| crystal | case | functional | remark | 2D density of O(film)···W(electrode) close contacts [per nm²] | minimum O(film)–W(electrode) interatomic distance d_min [angstrom] | average O–W contact length (O in the film, W in the electrode) [angstrom] | 2D density of Zr(film)···W(electrode) close contacts [per nm²] | minimum Zr(film)–W(electrode) interatomic distance d_min [angstrom] | average Zr–W contact length (Zr in the film, W in the electrode) [angstrom] |
|---|---|---|---|---|---|---|---|---|---|
| ferroelectric o-phase (Pca21) Hf₀.₅Zr₀.₅O₂ (001) layer between two grounded Mo (110) contacts | 8 cation planes thick, ordered alloy, bcc Mo strained to fit the film, abrupt single-domain model, polarization counted from cubic fluorite, with W in place of the metal of the electrode's first plane at its top interface, polarized away from the top interface, at the interface that the polarization points away from | r2SCAN+rVV10 | not checked against measurements | 18.9 | 2.07 | 2.18 | 13.9 | 2.93 | 3.41 |
| ferroelectric o-phase (Pca21) Hf₀.₅Zr₀.₅O₂ (001) layer between two grounded W (110) contacts | 8 cation planes thick, ordered alloy, bcc W strained to fit the film, single domain, polarization counted from cubic fluorite, with Ga in place of all the outermost cations and 1/2 O removed for each outermost cation at its top interface, polarized toward the top interface, at the interface that the polarization points away from | r2SCAN+rVV10 | not checked against measurements; an interface reacted | 18.9 | 2.07 | 2.18 | 13.9 | 2.94 | 3.41 |